Calculations on Ba4SrIn5Sn (space group P-6m2) with DFT-r2SCAN yield an electrons per atom (filled shells, Ba 5p) of 6.0, a band centre from the Fermi level (filled shells, Ba 5p) of -14.33 eV, an electrons per atom (filled shells, In 5s) of 1.3, a band centre from the Fermi level (filled shells, In 5s) of -5.25 eV, an electrons per atom (filled shells, In 5p) of 2.6 and a band centre from the Fermi level (filled shells, In 5p) of -2.16 eV.
With DFT-r2SCAN, we obtain for orthorhombic Pd3Ti2 (space group Cmcm) a permittivity at 633 nm (ε1) of 9.1 and a permittivity at 633 nm (ε2) of 17.
With DFT-r2SCAN, we obtain for tetragonal InAu2Mg3 (space group P4/mmm) a states at the Fermi level per eV per atom of its element (Au 5d) of 0.045, a states at the Fermi level per eV per atom of its element (In 5s) of 0.13 and a states at the Fermi level per eV per atom of its element (In 5p) of 0.48.
With r2SCAN shifted to the HSE06 gap, we obtain for KCa3SbO6 (space group R-3c) a refractive index at 589 nm (across c) of 1.87 and a refractive index at 589 nm (along c) of 1.84.